Simulation summary

Crystal; Case; Functional; Remark; Result
otherwise H-terminated Si(001)-2×1; band of the antisymmetric deformation of SiH3 bonded to Si (4 modes per cell) at the reacting site after the step Si2H6(g) → SiH3* + SiH3* (at the two atoms of one dimer (bare Si and bare Si)), simulation cell of 2.4 nm²; r²SCAN+rVV10; the product may have lower forms; "harmonic wavenumber of the band's lowest mode 933 cm-1; harmonic wavenumber of the band's highest mode 939 cm-1"
amorphous SiO2 with a surface OH density of 4.1 nm⁻²; band of the symmetric C-H stretch of CH3 bonded to Si (2 modes per cell) at the reacting site after the step O-H* + SiMe3Cl → O-SiMe2Cl* + CH4, simulation cell of 1.5 nm²; r²SCAN+rVV10; "such values missed their lab check in r2SCAN+rVV10; one small patch, and a learned potential made the glass; the product may have lower forms"; "harmonic wavenumber of the band's lowest mode 3020 cm-1; harmonic wavenumber of the band's highest mode 3025 cm-1"
Ge(100)-(2×1), with one OH and one H on each dimer, and every OH on the same side of the row; "band of the N-C stretch of CH3 bonded to N (mixed with the skeletal bend at Hf bonded to three N and O; N-C stretch of CH2 bonded to C and N; the higher in wavenumber of 2 such; 3 modes per cell) at the reacting site after the step O-H* + Hf(NEtMe)4 → O-Hf(NEtMe)3* + HNEtMe, 1.3 nm² cell"; r²SCAN+rVV10; the product may have lower forms; "harmonic wavenumber of the band's lowest mode 1138 cm-1; harmonic wavenumber of the band's highest mode 1173 cm-1; harmonic wavenumber (as seen by a field normal to the surface) 1156 cm-1; harmonic wavenumber (as seen by a field parallel to the surface) 1148 cm-1"
OH-covered monoclinic HfO2(-111) (2.3 terminal OH nm⁻², 2.3 bridging OH nm⁻²); "band of the rock of CH3 bonded to Si (mixed with the bend of OH bonded to two Hf; antisymmetric Si-C stretch of CH3 bonded to Si; the 2nd highest in wavenumber of 3 such; 2 modes per cell) at the reacting site after the step O-H* + SiMe3Cl → O-SiMe3* + HCl, simulation cell of 1.3 nm²"; r²SCAN+rVV10; "such values missed their lab check in r2SCAN+rVV10; the product may have lower forms"; "harmonic wavenumber of the band's lowest mode 737 cm-1; harmonic wavenumber of the band's highest mode 769 cm-1; harmonic wavenumber (as seen by a field normal to the surface) 755 cm-1; harmonic wavenumber (as seen by a field parallel to the surface) 764 cm-1"
β-Si3N4(0001) covered with NH2 (6.0 nm⁻²) and NH (6.0 nm⁻²); band of the scissor of NH2 bonded to Si (6 modes per cell) at the reacting site after the step N-H* + MoCl5 → N-MoCl4* + HCl, simulation cell of 1.5 nm²; r²SCAN+rVV10; "such values missed their lab check in r2SCAN+rVV10; the product may have lower forms"; "harmonic wavenumber of the band's lowest mode 1534 cm-1; harmonic wavenumber of the band's highest mode 1556 cm-1"